{"compound": "Pt-substitutional Pd in freestanding ML 1T-PtS2", "method": "rev-vdW-DF2", "remark": "such values missed their lab check", "trap level Et − Ev (0/1-) [eV]": 1.98, "trap depth Ec − Et (0/1-) [eV]": -0.22, "vacuum-aligned ε(0/-1) [eV]": -4.58}
{"compound": "cubic AlP", "system": "Na on the Al site", "method": "DD-RSH-CAM", "trap level Et − Ev (1+/0) [eV]": 0.33, "trap depth Ec − Et (1+/0) [eV]": 2.16, "trap level Et − Ev (0/1-) [eV]": 1.06, "trap depth Ec − Et (0/1-) [eV]": 1.43, "trap level Et − Ev (1-/2-) [eV]": 1.31, "trap depth Ec − Et (1-/2-) [eV]": 1.18}